Computed values

Pt2Cu3 (R-3m); r²SCAN+rVV10; net magnetization 0.00 μB/atom
LuNi₄P₂ (P4₂/mnm); r2SCAN; formation energy -0.86 eV/atom